Simulation summary

(110)-oriented Y3Ni surface (space group Pnma), t_film = 8.3 Å by PBEsol -> E_surf 1.25 J/m²